Calculated properties

Compound & Space group & System & Method & Remark & Specific surface energy [J m⁻²] \\
\hline
magnesium zinc oxide (MgZnO2) & R3m, #160 & (11-20) facet, 6.5 Å slab & PET-OMAD-S (machine-learned potential) & - & 1.2 \\
HfN & P63/mmc & (10-10) surface, 8.2 Å film & DFT-PBEsol & - & 2.6 \\
intermetallic CoAl3(111) surface & Pm-3m, #221 & 8.7 Å slab & DFT-PBEsol & - & 1.0 \\
zinc oxide (ZnO) & - & (10-10) facet, 11.2 Å slab & PBEsol+D3(BJ) & - & 1.6 \\
intermetallic CoPt3Ni2(110) surface & P4/mmm, #123 & 3.8 Å slab & DFT (LDA) & doubtful: it includes the strain energy of another functional's geometry & 2.9 \\
HfSiO4(010) surface & Cmmm, #65 & 6.5 Å slab & PET-OMat-S+D3(BJ) (machine-learned potential) & - & 1.3 \\
cassiterite (SnO2) & - & (100) facet, 7.2 Å slab & PET-OMat-S (machine-learned potential) & - & 1.1 \\
intermetallic PdNiSn2(100) surface & Pmn2_1, #31 & 3.9 Å slab & DFT-PBE & doubtful: it includes the strain energy of another functional's geometry & 0.9 \\
MoSi2-type Au2Al(001) surface & - & 8.8 Å slab & vdW-DF-cx & - & 1.8 \\
m-HfO2(010) surface & - & 7.8 Å slab & DFT-PBE & - & 2.4 \\
intermetallic Cu6Zn(100) surface & C2/m, #12 & 10.3 Å slab & DFT-PBEsol & - & 1.8 \\
C54 TiSi2(001) surface & Fddd, #70 & 10.6 Å slab & DFT-PBE & doubtful: it includes the strain energy of another functional's geometry & 1.9 \\
In2GaAsSb2(11-20) surface & P3m1, #156 & 4.4 Å slab & PET-OMat-S (machine-learned potential) & - & 0.3 \\
2H-CuInO2(11-20) surface & - & 8.4 Å slab & PET-MAD-S 1.6 (machine-learned potential) & - & 1.1 \\
TiVSi2 & Cmmm & (010) surface, 8.4 Å film & DFT-PBEsol & - & 1.5 \\
platinum nickel germanide (PtNiGe2) & P2_1/m, #11 & (010) facet, 3.6 Å slab & DFT-PBEsol & - & 1.2 \\